Simulation summary

Calculations on the neutral vanadium vacancy (Vac(V)) (16-fold site) in rhombohedral Ti2V11 in No. 166 (supercell of 52 atoms) with r2SCAN yield a density of states within about 0.4 eV of the Fermi level of 1.290 states/eV per atom.

With HISS, we obtain for the neutral vanadium vacancy (Vac(V)) in hexagonal PdS2V in No. 187 (supercell of 36 atoms) a density of states within about 0.4 eV of the Fermi level of 0.264 states/eV per atom.

With PBEsol, we obtain for monoclinic B5CMo10 in No. 3 (short dopant–dopant distance) a density of states within about 0.4 eV of the Fermi level of 0.532 states/eV per atom.

With PBEsol, we obtain for substitutional Ge on the Mn site (GeMn) (4-fold site) in tetragonal CuMn5S8 in No. 119 (1 of 10 replaced) a density of states within about 0.4 eV of the Fermi level of 0.591 states/eV per atom, a spin polarisation near the Fermi level of -53.85 %, a net spin moment of the cell of 11.12 μB and a largest spin moment on one atom of 3.432 μB.